Simulation summary

[r2SCAN+rVV10] isolated manganese adatom on the (110) surface of molybdenum subjected to 1.5% tensile biaxial strain: shortest adatom–Mo bond length at the global-minimum site = 2.61 Å, had at the global-minimum site (zero at the clean surface's outermost atom) = 2.04 Å, Bader charge at the lowest-energy site = 0.22 e, adatom spin moment magnitude (Hirshfeld) at the preferred adsorption site = 4.39 μB